Q: What does GGA-PBEsol give for RhKF6 (R-3)?
A: The density of states within about 0.2 eV of the Fermi energy is 1.004 states/eV per atom, the degree of spin polarisation around EF is -100 % and the maximum local spin moment is 1.042 Bohr magnetons.

Q: What does GGA-PBEsol give for Mg2B (R-3m)?
A: The density of states within about 0.2 eV of the Fermi energy is 0.322 states/eV per atom, the intraband plasma frequency ωp (isotropic average) is 6.002 eV, the in-plane Drude plasma frequency is 6.361 eV, the c-axis Drude plasma frequency is 5.210 eV, the ⟨ρλ⟩ (orientational average) is 12.46 10⁻¹⁶ Ω m² and the ab-plane ρ × λ is 11.26 10⁻¹⁶ Ω m².

Task: estimate the HSE result for MnTi3 (Immm).
Answer: density of states within about 0.2 eV of the Fermi energy 0.445 states/eV per atom and average Fermi velocity 4.218 10⁵ m/s

Task: estimate the HSE result for GaPtGe (F-43m).
Answer: density of states within about 0.2 eV of the Fermi energy 0.275 states/eV per atom, average Fermi velocity 11.25 10⁵ m/s, shear modulus (VRH average) 26.69 GPa, Young's modulus (Voigt–Reuss–Hill average) 74.99 GPa, C11 159.0 GPa and C12 117.2 GPa

Q: What does WC give for Mo2ScB4 (Immm)?
A: The density of states within about 0.2 eV of the Fermi energy is 0.243 states/eV per atom.

Q: What does r2SCAN+SOC give for NbTaSi (Fmmm)?
A: The density of states within about 0.2 eV of the Fermi energy is 0.515 states/eV per atom.

Q: What does GGA-PBEsol give for Pd3PtNb2 (Pmm2)?
A: The density of states within about 0.2 eV of the Fermi energy is 0.611 states/eV per atom, the shear modulus (VRH average) is 95.69 GPa, the Young's modulus (Voigt–Reuss–Hill average) is 252.6 GPa, the intraband plasma frequency ωp (isotropic average) is 5.946 eV, the ⟨ρλ⟩ (orientational average) is 8.381 10⁻¹⁶ Ω m² and the ν_VRH is 0.320.

Q: What does GGA-PBEsol give for Ni3Mo (Pmmn)?
A: The density of states within about 0.2 eV of the Fermi energy is 0.784 states/eV per atom.

Task: estimate the r²SCAN result for δ-SnAu (P6_3/mmc) (under uniaxial strain of +3% in the [1-100] direction, other dimensions fixed).
Answer: density of states within about 0.2 eV of the Fermi energy 0.325 states/eV per atom, average Fermi velocity 11.78 10⁵ m/s, E_strained − E_unstrained 6.852 meV per atom and stress along the uniaxial loading direction (positive for tension) 3.029 GPa

Task: estimate the LAK result for ordered SnSi1.5Ge0.5C2 (P3m1) (+0.5% uniaxial strain parallel to [11-20]).
Answer: density of states within about 0.2 eV of the Fermi energy 0.082 states/eV per atom

Q: What does r²SCAN give for Pt2Si (Immm)?
A: The density of states within about 0.2 eV of the Fermi energy is 0.330 states/eV per atom, the average Fermi velocity is 8.144 10⁵ m/s, the intraband plasma frequency ωp (isotropic average) is 7.084 eV and the ⟨ρλ⟩ (orientational average) is 9.717 10⁻¹⁶ Ω m².

Task: estimate the DFT-LDA result for AlB2 (P6/mmm) (-1% uniaxial strain along [0001]).
Answer: density of states within about 0.2 eV of the Fermi energy 0.118 states/eV per atom, E_strained − E_unstrained 1.156 meV per atom and stress along the uniaxial loading direction (positive for tension) -4.559 GPa

Q: What does r²SCAN give for FeNi4 (Immm) (-1.5% biaxial strain in the (100) plane)?
A: The density of states within about 0.2 eV of the Fermi energy is 0.919 states/eV per atom, the degree of spin polarisation around EF is -68.65 %, the maximum local spin moment is 3.028 Bohr magnetons, the E_strained − E_unstrained is 6.274 meV per atom and the mean biaxial stress (tension positive) is -6.306 GPa.

Q: What does r²SCAN give for TaWS2Se2 (P-6m2)?
A: The density of states within about 0.2 eV of the Fermi energy is 0.409 states/eV per atom.

Q: What does vdW-DF2 give for AlCu2Sr (R-3m)?
A: The density of states within about 0.2 eV of the Fermi energy is 0.520 states/eV per atom, the average Fermi velocity is 6.306 10⁵ m/s, the shear modulus (VRH average) is 24.94 GPa, the Young's modulus (Voigt–Reuss–Hill average) is 64.09 GPa, the C11 is 107.3 GPa and the C12 is 38.73 GPa.

Q: What does GGA-PBEsol give for SnFeMn2 (F-43m) (remark: doubtful)?
A: The density of states within about 0.2 eV of the Fermi energy is 0.468 states/eV per atom, the average Fermi velocity is 1.609 10⁵ m/s, the degree of spin polarisation around EF is 85.99 % and the maximum local spin moment is 2.835 Bohr magnetons.

Task: estimate the r²SCAN result for GaRu3NbTi (Amm2) (-3% uniaxial strain parallel to [001]).
Answer: density of states within about 0.2 eV of the Fermi energy 0.180 states/eV per atom, E_strained − E_unstrained 11.94 meV per atom and stress along the uniaxial loading direction (positive for tension) -8.645 GPa

Q: What does DFT-LDA give for CuPtRuNb (Pmmm)?
A: The density of states within about 0.2 eV of the Fermi energy is 0.247 states/eV per atom and the average Fermi velocity is 5.011 10⁵ m/s.

Q: What does r²SCAN give for ZnLa7 (Fm-3m) (remark: doubtful)?
A: The density of states within about 0.2 eV of the Fermi energy is 1.026 states/eV per atom.

Q: What does r2SCAN+rVV10 give for SnPb2CGe2 (I-4m2) (+3.6% shear strain between [001] and [110])?
A: The density of states within about 0.2 eV of the Fermi energy is 0.231 states/eV per atom, the E_strained − E_unstrained is 3.785 meV per atom and the shear stress is 1.291 GPa.

Q: What does r²SCAN give for Cu3AgNi (Imm2) (+1.5% equibiaxial strain in (001))?
A: The density of states within about 0.2 eV of the Fermi energy is 0.411 states/eV per atom.

Task: estimate the GGA-PBEsol result for Ni2AlFe3 (P3m1) (remark: doubtful).
Answer: density of states within about 0.2 eV of the Fermi energy 0.991 states/eV per atom, degree of spin polarisation around EF -11.74 %, shear modulus (VRH average) 114.8 GPa, Young's modulus (Voigt–Reuss–Hill average) 287.5 GPa, C11 358.9 GPa and C12 124.7 GPa

Task: estimate the WC result for Cu4RhCa (F-43m).
Answer: density of states within about 0.2 eV of the Fermi energy 0.404 states/eV per atom

Q: What does HSE give for CuTaTi (P4/nmm) (pressurized to 9 GPa)?
A: The density of states within about 0.2 eV of the Fermi energy is 0.690 states/eV per atom.